{"formula": "organosilicate glass (SiCOH) with one methyl group to each Si (modelled as Si22C22O33H66)", "case": "one NH3 molecule, at one cell's bottleneck, centred 1.61 Å from the nearest atom of the undisturbed glass, closest contact H to H 1.97 Å", "xc": "transition-state theory on r2SCAN+rVV10", "remark": "not checked against measurements; the glass is a bond-switching model; one of the path's saddles is unconfirmed, so the barrier may be too low; a lower path may be missing; the top is approximate, as no saddle converged; uncertain by an order of magnitude or more; a real film may be far more permeable", "base-10 logarithm of the gas permeability of that cell in mol/(m·s·Pa) at 25 °C in the dilute limit": -15.6, "base-10 logarithm of the gas permeability of that cell in mol/(m·s·Pa) at 200 °C in the dilute limit": -15.3, "base-10 logarithm of the gas permeability of that cell in mol/(m·s·Pa) at 400 °C in the dilute limit": -15.1}
{"formula": "SiOCN glass (H atomic fraction 11%, model stoichiometry Si40O40N18C10H14)", "case": "one H2 molecule", "xc": "transition-state theory on r2SCAN+rVV10", "remark": "not checked against measurements; the glass is a bond-switching model; uncertain by an order of magnitude or more; a real film may be far more permeable; in some cells the top is approximate, as no saddle converged, or one of the path's saddles is unconfirmed, so the barrier may be too low", "base-10 logarithm of the dilute-gas permeability P in mol/(m s Pa) at 25 °C, median across 5 cells": -18.8, "base-10 logarithm of the dilute-gas permeability P in mol/(m s Pa) at 200 °C, median across 5 cells": -16.8, "base-10 logarithm of the dilute-gas permeability P in mol/(m s Pa) at 400 °C, median across 5 cells": -15.8}
{"formula": "glassy SiO2", "case": "one triplet O2 molecule", "xc": "transition-state theory on r2SCAN on r2SCAN+rVV10 geometries", "remark": "not checked against measurements; a learned potential made the glass; the search can miss sites where the gas takes an electron or reacts; uncertain by an order of magnitude or more", "base-10 logarithm of the dilute-gas permeability P in mol/(m s Pa) at 25 °C, median across 5 cells": -28.2, "base-10 logarithm of the dilute-gas permeability P in mol/(m s Pa) at 200 °C, median across 5 cells": -23.5, "base-10 logarithm of the dilute-gas permeability P in mol/(m s Pa) at 400 °C, median across 5 cells": -21.0, "base-10 logarithm of the dilute-gas permeability P in mol/(m s Pa) at 900 °C, median across 5 cells": -18.4}
{"formula": "low-k organosilicate glass (SiCOH) with a 2:3 CH3:Si ratio (Si27C18O45H54 supercell)", "case": "one Cl2 molecule", "xc": "transition-state theory on r2SCAN on r2SCAN+rVV10 geometries", "remark": "not checked against measurements; the glass is a bond-switching model; for the intact gas, which may also react with the glass; uncertain by an order of magnitude or more; a real film may be far more permeable; in some cells a lower path may be missing, or the top is approximate, as no saddle converged, or what the saddle joins is unconfirmed", "base-10 logarithm of the dilute-gas permeability P in mol/(m s Pa) at 200 °C, median across 5 cells": -23.6, "base-10 logarithm of the dilute-gas permeability P in mol/(m s Pa) at 400 °C, median across 5 cells": -21.1}